Simulation summary

trigonal GaAlAs2 (P3m1), under 20 GPa pressure / DFT (LDA) / lattice constant a 3.730 Å / lattice constant c 6.183 Å / density 5.496 g/cm³ / mean distance to the nearest neighbour 2.294 Å / mean distance from the As site to its 4 nearest neighbours 2.296 Å
monoclinic Ti3NiSi4 (Pm), ε_[010] = +1%, uniaxial / DFT (LDA) / lattice constant a 4.908 Å / lattice constant b 3.856 Å / lattice constant c 5.857 Å / density 4.841 g/cm³ / mean distance to the nearest neighbour 2.413 Å / shortest distance from Ni to its first shell of neighbours 2.261 Å
SnGeSb4Te8, sheet / DFT-PBE / lattice constant a 4.307 Å / lattice constant b 7.471 Å / mean distance to the nearest neighbour 2.997 Å / height between the outermost atoms 11.34 Å
trigonal Mg2CdZnO4 (P3m1), (11-20) in-plane biaxial strain of +3.6% / DFT-PBE / lattice constant a 3.433 Å / lattice constant c 11.29 Å / density 4.339 g/cm³ / mean distance to the nearest neighbour 2.046 Å / shortest distance from Cd to its first shell of neighbours 2.192 Å / longest distance from Cd to its first shell of neighbours 2.296 Å
HfTa2Nb2C5 (Imm2), +3% biaxial strain in the (001) plane / DFT-PBE / lattice constant a 3.288 Å / lattice constant b 4.635 Å / lattice constant c 15.69 Å / density 10.92 g/cm³ / mean distance to the nearest neighbour 2.263 Å / shortest distance from Hf to its first shell of neighbours 2.302 Å
trigonal Nb3Mn8Si (P3m1) / DFT-PBE / lattice constant a 4.757 Å / lattice constant c 7.821 Å
monoclinic GeSiO4 (Cc) / DFT-r2SCAN / lattice constant a 9.079 Å / lattice constant b 4.842 Å / lattice constant c 8.793 Å / density 3.107 g/cm³ / mean distance to the nearest neighbour 1.632 Å / β of the conventional cell 114.4 °
trigonal Ga2AlN3 (P3m1) / DFT-PBEsol / lattice constant a 3.158 Å / lattice constant c 15.37 Å / density 5.215 g/cm³ / mean distance to the nearest neighbour 1.920 Å
TiVO4 (I-4m2), at 8 GPa / DFT-PBEsol / lattice constant a 3.733 Å / lattice constant c 8.958 Å / density 4.332 g/cm³ / mean distance to the nearest neighbour 1.890 Å / shortest distance from O to its first shell of neighbours 1.884 Å / longest distance from O to its first shell of neighbours 1.983 Å
orthorhombic FeIrNi2 (Pmm2) / DFT-PBE / lattice constant a 3.621 Å / lattice constant b 3.680 Å / lattice constant c 7.283 Å / density 12.51 g/cm³ / mean distance to the nearest neighbour 2.532 Å / shortest distance from Ir to its first shell of neighbours 2.562 Å
rhombohedral TeSO6 (R-3) / DFT-PBEsol / lattice constant a 4.657 Å / lattice constant c 12.26 Å / density 5.534 g/cm³ / mean distance to the nearest neighbour 1.703 Å / shortest distance from S to its first shell of neighbours 1.666 Å / longest distance from S to its first shell of neighbours 1.666 Å
trigonal AgAl (P3m1) / DFT-PBE / lattice constant a 2.972 Å / lattice constant c 17.79 Å / density 6.582 g/cm³ / mean distance to the nearest neighbour 2.773 Å